Calculated properties

wurtzite AlN [P63mc], Au on Al's site, net spin 2 μB at charge 0 and 1 μB at charge -1
functional: r2SCAN
configuration-coordinate difference ΔQ between the q = 0 and q = -1 equilibrium geometries: 1.78 amu^½ Å
maximum displacement of any atom between the q = 0 and q = -1 geometries: 0.11 Å

cubic diamond (carbon), Mg–Ge defect pair (Mg_C–Ge_C), spin magnetic moments of 0 and 1 μB in charge states 0 and -1, respectively
functional: HSE06
remark: it has rearranged away from the named sites
configuration-coordinate difference ΔQ between the q = 0 and q = -1 equilibrium geometries: 2.10 amu^½ Å
maximum displacement of any atom between the q = 0 and q = -1 geometries: 0.37 Å

rhombohedral LAO, vacant Al site, spin magnetic moments of 0 and 1 μB in charge states -1 and -2, respectively
functional: DD-r²SCAN
remark: one charge is never the lowest (negative U)
configuration-coordinate difference ΔQ between the q = -1 and q = -2 equilibrium geometries: 6.79 amu^½ Å
maximum displacement of any atom between the q = -1 and q = -2 geometries: 1.02 Å